Q: What does HSE06 on r²SCAN geometries give for Ag diffusing by the vacancy mechanism in tungsten carbide (WC) (P-6m2) (on C's site, paired with a vacancy of C) (remark: not checked against measurements; an upper bound; a hybrid on so coarse a k-mesh is unreliable in a metal; activation energies built on it missed their lab check)?
A: The barrier to migration parallel to the (001) plane is 4.10 eV.

Task: estimate the vdW-DF2 result for (2,4-dimethylpentadienyl)(ethylcyclopentadienyl)ruthenium adsorbed on bare W(110) (coverage 0.88 per nm², intact) (remark: the same calculation in r2SCAN+rVV10 missed its lab check; partly dissociated, with a bond stretched by over 18%).
Answer: E_ads (negative for stable adsorption) -2.53 eV

Q: What does ωB97M-V//ωB97X-D3(BJ) give for gaseous B(CO) (name: carbonylboron) (remark: not checked against measurements)?
A: The IP_vert is 9.82 eV, the adiabatic ionisation energy is 8.39 eV, the E(neutral) − E(anion) with both at the neutral equilibrium geometry is 1.75 eV, the adiabatic electron affinity EA_ad is 1.88 eV and the anion vertical detachment energy is 1.97 eV.

Task: estimate the PBEsol (partly with r²SCAN force constants) + T-matrix and Boltzmann transport result for P-site As in indium phosphide (InP) (neutral) (remark: the same calculation in r2SCAN missed its lab check).
Answer: κL at 300 K with 1 × 10¹⁷ defects/cm³ 51.1 W m-1 K-1, lattice thermal conductivity at 300 K for a defect concentration of 1 × 10¹⁸ cm⁻³ 50.7 W m-1 K-1, 300 K lattice thermal conductivity at a defect density of 1E19 cm-3 47.3 W m-1 K-1, lattice thermal conductivity at 300 K for a defect concentration of 1 × 10²⁰ cm⁻³ 34.4 W m-1 K-1 and lattice thermal conductivity at 300 K for a defect concentration of 1 × 10²¹ cm⁻³ 18.6 W m-1 K-1